Computed values

We ran r2SCAN+rVV10 on the reaction Ru(tmm)(CO)3 → C7H5O3Ru* + H* (by C-H scission; Ru(tmm)(CO)3 = tricarbonyl(trimethylenemethane)ruthenium) at a full inhibitor layer of ethanol (bound by EtOH → C2H5O* + ½ H2; 4.2 per nm²), less one molecule per cell, on bare platinum(111) (1.67 nm² of surface per supercell) and found that its partial charge of the reacting C atom at the transition state from Bader analysis is -0.20 e and its partial charge of the reacting H atom at the transition state from Bader analysis is 0.04 e.
We ran r2SCAN+rVV10 on the reaction O-Ti(OiPr)3* + O3 → O-Ti(OiPr)2(OCMe2-OOOH)* (oxidant's insertion; following O-H* + Ti(OiPr)4 → O-Ti(OiPr)3* + iPrOH; the grafted Ti is bonded to one O and one OH of the surface) on OH-terminated anatase TiO₂(001) with 4.7 terminal OH groups per nm² (slab model with a 1.28 nm² lateral cell) and found that its QTAIM (Bader) charge of the reacting C atom at the transition state is 0.57 e and its QTAIM (Bader) charge of the reacting H atom at the transition state is 0.22 e.
We ran r2SCAN+rVV10 on the reaction Ru(EtCp)2 → C14H17Ru* + H* (by C-H scission, on the surface's metal atoms; Ru(EtCp)2 = bis(ethylcyclopentadienyl)ruthenium) on bare TiN(100) (1.16 nm² cell) (remark: crowded by its periodic images) and found that its partial charge of the reacting C atom at the transition state from Bader analysis is -0.28 e and its partial charge of the reacting H atom at the transition state from Bader analysis is -0.12 e.
When the reaction Hf(NMe2)4 → C8H23HfN4* + H* (by C-H scission; Hf(NMe2)4 = tetrakis(dimethylamido)hafnium) at a full inhibitor layer of diethyl sulfide (bound by Et2S → C2H5S* + C2H5*; 2.5 per nm²), less one molecule per cell, on bare ruthenium(0001) (1.57 nm² of surface per supercell) is calculated with r2SCAN+rVV10 (remark: the inhibitors move aside, over an unknown barrier), the partial charge of the reacting C atom at the transition state from Bader analysis is 0.23 e and the partial charge of the reacting H atom at the transition state from Bader analysis is -0.05 e.
When the reaction Mo(cht)(CO)3 → Mo(cht)(CO)2* + CO* (Mo(cht)(CO)3 = tricarbonyl(cycloheptatriene)molybdenum) at a full inhibitor layer of bis(dimethylamino)dimethylsilane (bound by SiMe2(NMe2)2 → SiC6H17N2* + ½ H2; 2.0 per nm²) on bare molybdenum(110) (1.54 nm² of surface per supercell) is calculated with r2SCAN+rVV10 (remark: the inhibitors move aside, over an unknown barrier), the partial charge of the reacting C atom at the transition state from Bader analysis is -0.06 e.
When the reaction [C4H9N]H* + RuO4 → [C4H9N]ORuO2(OH)* at a full inhibitor layer of butylamine (bound by BuNH2 → C4H10N* + ½ H2; 6.1 per nm²) on bare copper(111) (1.48 nm² of surface per supercell) is calculated with r2SCAN+rVV10 (remark: an unconfirmed saddle), the partial charge of the reacting C atom at the transition state from Bader analysis is -0.08 e and the partial charge of the reacting H atom at the transition state from Bader analysis is 0.45 e.
We ran r2SCAN+rVV10 on the reaction Hf(NEtMe)4 → C12H31HfN4* + H* (by C-H scission; Hf(NEtMe)4 = tetrakis(ethylmethylamido)hafnium) at a full inhibitor layer of butylphosphonic acid (bound by BuPO3H2 → PC4H10O3* + ½ H2; 5.4 per nm²), less one molecule per cell, on bare tungsten(110) (1.48 nm² of surface per supercell) (remark: an unconfirmed saddle; the reference layer relaxed to a lower form) and found that its partial charge of the reacting C atom at the transition state from Bader analysis is -0.22 e and its partial charge of the reacting H atom at the transition state from Bader analysis is -0.22 e.
We ran r2SCAN+rVV10 on the reaction C3H8(g) → CH(CH3)2* + H* (dissociative adsorption) at two neighbouring top atoms (bare Si and bare Si) on 4H-SiC(0001) with H on all other sites (slab model with a 0.98 nm² lateral cell) and found that its QTAIM (Bader) charge of the reacting C atom at the transition state is -0.43 e and its QTAIM (Bader) charge of the reacting H atom at the transition state is 0.06 e.
We ran r2SCAN+rVV10 on the reaction C-H* + RuO4 → C-(RuO4·H)* at a full inhibitor layer of butanoic acid (bound by nPrCOOH + OH* → C4H7O2* + H2O; 0.7 per nm²) on methylated amorphous SiO2 (a model of SiOCH), with 2.8 Si-CH3 and 1.4 OH per nm² (1.45 nm² cell) (remark: one patch of a glass that a learned potential made; the slab may have a lower form) and found that its partial charge of the reacting C atom at the transition state from Bader analysis is -0.84 e and its partial charge of the reacting H atom at the transition state from Bader analysis is 0.44 e.
When the reaction Pt(MeCp)Me3 → C9H15Pt* + H* (dissociative adsorption) on bare Ir(111) (1.02 nm² cell) is calculated with r2SCAN+rVV10, the QTAIM (Bader) charge of the reacting C atom at the transition state is -0.09 e and the QTAIM (Bader) charge of the reacting H atom at the transition state is 0.07 e.
When the reaction N-AlMe(OiPr)* + H → N-Al(OiPr)(CH2)* + H2 (hydrogen abstraction by a radical; following N-H* + AlMe2(OiPr) → N-AlMe(OiPr)* + CH4; the grafted Al is bonded to one N and one NH2 of the surface) on AlN(101̄0) passivated with NH₂ on Al and H on N, one on each top-layer atom (slab model with a 0.93 nm² lateral cell) is calculated with r2SCAN+rVV10, the QTAIM (Bader) charge of the reacting C atom at the transition state is -0.79 e.
We ran r2SCAN+rVV10 on the reaction N-SiH(NMe2)2* + H → N-SiH(NMe2)(NMeCH2)* + H2 (hydrogen abstraction by a radical; following N-H* + SiH(NMe2)3 → N-SiH(NMe2)2* + HNMe2; the grafted Si is bonded to one NH of the surface) on (0001) surface of β-Si₃N₄ covered by 6.0 NH₂ and 6.0 NH per nm² (slab model with a 1.50 nm² lateral cell) and found that its QTAIM (Bader) charge of the reacting C atom at the transition state is 0.38 e.